Simulation summary

Within RPBE, gold self-diffusion along the Σ9 (114) symmetric grain boundary ([1-10] tilt axis) in fcc gold (remark: the same calculation in r2SCAN missed its lab check) is found to have an energy barrier for gold-vacancy migration parallel to [1-10] of 0.15 eV, an energy barrier for gold-vacancy migration parallel to [22-1] of 0.30 eV and a migration energy of the Au self-interstitial atom (SIA) in the [1-10] direction of 0.04 eV.